DFT results

| formula | symmetry | method | remark | formation energy [eV per atom] |
|---|---|---|---|---|
| Hf$_{2}$Ti$_{2}$Al$_{3}$ | P6/mmm | r²SCAN+rVV10 | - | -0.46 |
| In2TiCl6 | C2/m | rVV10 | - | -1.47 |
| YInO2S | P4mm | LDA | - | -2.47 |
| Hf$_{6}$AuSn | Pm$\bar{3}$ | PET-OMat-S (machine-learned potential) | - | -0.27 |
| Ga$_{2}$Al$_{2}$P$_{3}$Bi | P3m1 | PBEsol+D3 | doubtful: it includes the strain energy of another functional's geometry | -0.27 |
| YGeS | P4/nmm | HSE06 | - | -1.49 |
| Mg2Zn2SSe3 | Pmm2 | r2SCAN | - | -1.18 |
| LaYGaIn | F-43m | PBEsol+SOC | - | -0.55 |
| InGaAl6N8 | P3m1 | PET-MAD-S 1.6 (machine-learned potential) | - | -1.28 |
| Sr$_{2}$Zn$_{2}$In$_{2}$CdGa$_{3}$ | C2 | OFR2 | - | -0.36 |
| Ag$_{2}$MnPbTe$_{4}$ | I$\bar{4}$2m | PET-OMat-S (machine-learned potential) | - | -0.14 |
| SnGeS$_{2}$ | Cm | r2SCAN | doubtful: it relaxed to a cell whose proportions differ from the given one's by over 8% | -0.30 |